First-principles data

compound  symmetry  system  method  remark  result
ordered Co$_3$Al$_{2.5}$Ga$_{1.5}$  Pm  Pm atomic arrangement with 42% mixed pairs  hybrid DFT (HSE06)  doubtful: it includes the strain energy of another functional's geometry  total energy with respect to the Pm configuration with 75% unlike-atom pairs 3.725 meV per atom
C$_8$H$_{22}$N$_2$O$_{20}$  P$\bar{1}$  -  rVV10  doubtful  effective mass of electrons 6.98 m_0
TiIrO3  R3c  -  LAK  -  total magnetic moment per atom 0.20 μB/atom
ZnSnO$_3$ (zinc metastannate)  I4/mcm  -  AM05  -  formation energy per atom -1.24 eV atom⁻¹